First-principles data

According to hybrid DFT (HSE06), monoclinic Al$_2$In$_4$NSb$_5$ (Pm, #6) (remark: doubtful: it includes the strain energy of another functional's geometry) has a formation energy from the elements of 0.0 eV per atom.
According to DFT-PBEsol, orthorhombic CoInPdSb (Pmn2$_1$, #31) has a volume of 18 Å3/atom.
According to hybrid DFT (HSE06), Ge4Si7C (P3m1) (-0.75% biaxial strain in the (0001) plane) has a calculated bandgap energy of 0.0 eV.
At the hybrid DFT (HSE06) level, trigonal Mo$_2$S$_2$Se$_2$Te$_2$W (P3m1, #156) (P3m1-ordered, unlike-pair fraction 8%) shows a calculated bandgap energy of 0.0 eV.
According to rev-vdW-DF2, trigonal S$_4$Te$_2$Ti$_3$ (P-3m1, #164) ((0001)-plane biaxial strain: -1.5%) has a density of states N(E) averaged over approximately E$_F$ ± 0.2 eV of 0.426 states/eV per atom, an E$_{strain}$ of 4.779 meV atom⁻¹ and an average in-plane stress (tensile positive) of -2.228 GPa.
At the DFT-PBEsol level, monoclinic GaSb$_2$Se (C2/m, #12) (input structure in space group C2/m) (remark: doubtful: the gap is so narrow that the bands may be crossed or inverted) shows a calculated direct gap E$_g$,dir of 0.337 eV.
According to optB86b-vdW, tetragonal Al$_5$Ni$_2$Ta (I4/mmm, #139) (at 6 GPa) has a volume of 13 Å3/atom.
According to GLLB-SC, orthorhombic S$_3$Sr (Aea2, #41) ((001)-plane biaxial strain: -1.2%) has a calculated bandgap energy of 2.4 eV.
According to HSEsol, tetragonal Ag$_4$CdSc$_5$ (P4/mmm, #123) has a calculated bandgap energy of 0.0 eV.
At the DFT (r2SCAN) level, monoclinic AsBi$_3$S$_3$ (P2$_1$/m, #11) shows a formation energy from the elements of -0.3 eV per atom.
According to WC, BaSrZn2 (R3m) (remark: without LO-TO splitting) has a top zone-centre optical mode of 178 cm^-1.
At the PET-OMat-S (machine-learned potential) level, tetragonal Co$_{10}$Cu$_2$MoW$_3$ (P4/mmm, #123) shows an elastic stiffness c44 of 158.0 GPa, a Poisson's ratio (Voigt–Reuss–Hill average) of 0.292, a polycrystalline P-wave velocity of 5.707 km/s, a transverse elastic wave velocity in the polycrystal of 3.094 km/s and a Debye characteristic temperature from elastic data of 451.0 K.